r2SCAN run on YIrAl (No. 62) finished: electron velocity at the Fermi level = 3.95 10⁵ m/s
r2SCAN run on ScZrCd2 (No. 221) finished: electron velocity at the Fermi level = 3.07 10⁵ m/s
r2SCAN run on Th3Pd4 (No. 148) finished: electron velocity at the Fermi level = 2.87 10⁵ m/s
r2SCAN run on La3Pt8 (No. 115) finished: electron velocity at the Fermi level = 3.69 10⁵ m/s
r2SCAN run on CaY4Ge3 (No. 162) finished: electron velocity at the Fermi level = 1.53 10⁵ m/s
r2SCAN run on LaRuSi (No. 129) finished: electron velocity at the Fermi level = 3.75 10⁵ m/s
r2SCAN run on ZrTi6Nb (No. 160) finished: electron velocity at the Fermi level = 2.42 10⁵ m/s
r2SCAN run on La3Ru (No. 62) finished: electron velocity at the Fermi level = 1.92 10⁵ m/s
r2SCAN run on LaRu (No. 62) finished: electron velocity at the Fermi level = 2.34 10⁵ m/s
r2SCAN run on LiNbPd6 (No. 123) finished: electron velocity at the Fermi level = 3.53 10⁵ m/s
r2SCAN run on La6RuPt (No. 11) finished: electron velocity at the Fermi level = 2.03 10⁵ m/s
r2SCAN run on MgAuSb (No. 216) finished: electron velocity at the Fermi level = 6.43 10⁵ m/s
r2SCAN run on Zr3Rh5 (No. 63) finished: electron velocity at the Fermi level = 3.63 10⁵ m/s
r2SCAN run on Sc3Cd4 (No. 148) finished: electron velocity at the Fermi level = 3.30 10⁵ m/s
r2SCAN run on PaUCo2 (C2) finished: electron velocity at the Fermi level = 2.18 10⁵ m/s
r2SCAN run on A15 Ti3Ir (No. 223) finished: electron velocity at the Fermi level = 2.59 10⁵ m/s
r2SCAN run on Sc2Ni2In (No. 127) finished: electron velocity at the Fermi level = 3.98 10⁵ m/s
r2SCAN run on ThTc2 (P63/mmc) finished: electron velocity at the Fermi level = 3.82 10⁵ m/s
r2SCAN run on LaPt5 (No. 191) finished: electron velocity at the Fermi level = 5.16 10⁵ m/s
r2SCAN run on Sc5Pt2 (No. 72) finished: electron velocity at the Fermi level = 1.70 10⁵ m/s
r2SCAN run on PaRuSn (No. 216) finished: electron velocity at the Fermi level = 2.11 10⁵ m/s
r2SCAN run on Th3PtCd5 (P-62m) finished: electron velocity at the Fermi level = 2.78 10⁵ m/s
r2SCAN run on Sc2PtCd (Fm-3m) finished: electron velocity at the Fermi level = 5.30 10⁵ m/s
r2SCAN run on L12 ZrRh3 (No. 221) finished: electron velocity at the Fermi level = 5.10 10⁵ m/s